{"formula": "MgAlCH", "sg": "P4/mmm, no. 123", "case": "[110] axis strained uniaxially by +0.75%", "xc": "PBE+D3", "average volume per atom [A^3/atom]": 9.9}
{"formula": "Cd2ZnSeTe2", "sg": "Imm2", "xc": "HSE06@PBE", "calculated lowest direct band-gap energy E_dir [eV]": 1.493}
{"formula": "WNbTaC₃", "sg": "P3m1, no. 156", "case": "[0001] axis strained uniaxially by -2.25%", "xc": "WC", "electronic density of states near the Fermi level (within about 0.2 eV) [states/eV per atom]": 0.385}
{"formula": "Zn5S2Se2Te", "sg": "I-4m2", "xc": "Stillinger-Weber (force field)", "softest optical mode frequency at q = 0 (negative if unstable) [cm-1]": 54.22}
{"formula": "Ti₂V₃Ge₃", "sg": "P6₃/mcm, no. 193", "case": "cell parameters taken from Hf₃Ti₂Ge₃", "xc": "GGA-PBE", "electronic density of states near the Fermi level (within about 0.4 eV) [states/eV per atom]": 0.969, "spin polarisation of the electronic states near the Fermi level [%]": 14.91, "highest spin magnetic moment among all atomic sites [μ_B]": 0.952}
{"formula": "Co₂Ge", "sg": "Pnma, no. 62", "xc": "GGA-PBEsol", "remark": "doubtful: it includes the strain energy of another functional's geometry", "ΔHf [eV/atom]": -0.20}
{"formula": "ordered AlTa₀.₅Nb₀.₅O₄", "sg": "Cm, no. 8", "case": "[100] axis strained uniaxially by +1%", "xc": "GGA-PBE", "calculated lowest direct band-gap energy E_dir [eV]": 3.087}
{"formula": "AgNaF₂", "sg": "P3m1, no. 156", "xc": "PET-MAD-S 1.6 (machine-learned potential)", "single-crystal elastic constant C44 [GPa]": 5.37, "Poisson's ratio (Voigt–Reuss–Hill average)": 0.419, "polycrystalline longitudinal sound velocity [km s⁻¹]": 3.717, "transverse sound velocity vt of the polycrystalline aggregate [km s⁻¹]": 1.389, "θD^el [K]": 197.7}